Task: estimate the r2SCAN on HSE06 geometries result for S on O's site next to S on O's site in beta-Ga2O3 in C2/m (charge +1, spin 1/2, on the O site with 3 Ga at a mean 1.91 Å and the O site with 3 Ga at a mean 1.91 Å, about Ci symmetry, nucleus: S with 3 Ga at 2.22 to 2.36 Å and 1 S at 2.44 Å, part of the defect and with the most spin, mean of 2 alike) (remark: this charge is never the stable one).
Answer: quadrupole coupling eQVzz/h of ³³S -19.1 MHz and net spin on the atom (in its Voronoi cell) 0.363 electrons

Q: What does HSE06 give for a sulfur–gallium defect pair (S(N)–Ga(Al)) in wurtzite aluminum nitride in P63mc (charge 0, spin 1/2, about Cs symmetry, nucleus: S with 3 Al at 2.21 to 2.25 Å and 1 Ga at 2.36 Å, part of the defect, 2.36 Å from the atom with the most spin)?
A: The quadrupole coupling eQVzz/h of ³³S is -0.29 MHz, the net spin on the atom (in its Voronoi cell) is -0.002 electrons and the net p spin on the atom (in its PAW sphere) is -0.001 electrons.

Task: estimate the r2SCAN on HSE06 geometries result for S on Si's site next to Se on Si's site in diamond cubic Si in Fd-3m (charge +1, spin 1/2, about C3v symmetry, nucleus: S with 3 Si at 2.29 Å, part of the defect, 2.29 Å from the atom with the most spin) (remark: probably depends on the cell's size; sensitive to the k-mesh).
Answer: quadrupole coupling eQVzz/h of ³³S 29.7 MHz and net spin on the atom (in its Voronoi cell) 0.019 electrons